Simulation summary

* Sn3Si4 [C2/m]: GGA-PBEsol density of states within about 0.4 eV of the Fermi level 0.062 states/eV per atom
* VTaNbC3 [I4mm]: MACE-MPA-0 (machine-learned potential) shear modulus (Hill average) 190.9 GPa, Young's modulus (Hill average) 477.0 GPa, elastic constant C11 585.8 GPa, elastic constant C12 254.1 GPa, elastic constant C13 141.7 GPa, elastic constant C33 612.1 GPa
* RhGaSe3, neutral Rh vacancy defect in a sheet, supercell of 20 atoms: GGA-PBEsol (remark: doubtful) work function 5.33 eV
* K4Ta3NbO12 [Im-3m], neutral Nb-on-Ta antisite, supercell of 40 atoms: r²SCAN computed widest gap near the Fermi level 2.279 eV, computed gap between filled and empty levels 2.279 eV